Within r2SCAN+rVV10, a Pbcn HfO₂ (100) slab in vacuum (6 cation layers) (orientation given in the axes of a 4.9 × 5.7 × 5.2 Å cell, both faces clean) (remark: this method missed its lab check) is found to have a (d_1,2 − d_bulk)/d_bulk for cation planes numbered from the surface (mean over both sides of the slab) of -0.7 %, a (d_2,3 − d_bulk)/d_bulk for cation planes numbered from the surface (mean over both sides of the slab) of 0.2 % and a (d_3,4 − d_bulk)/d_bulk for cation planes numbered from the surface (mean over both sides of the slab) of -0.1 %.